First-principles data

crystal & theory & remark & result \\
\hline
PdCu$_3$(100)/ferroelectric orthorhombic HfO$_2$(100) & r²SCAN+rVV10 & this method failed a lab check: work of separation & work of separation 1.26 J/m² \\
amorphous SiO2 on InP & dielectric-dependent PBE0 & a learned potential made the glass; this method failed its lab check & calculated E$_g$ of the dielectric 9.830 eV \\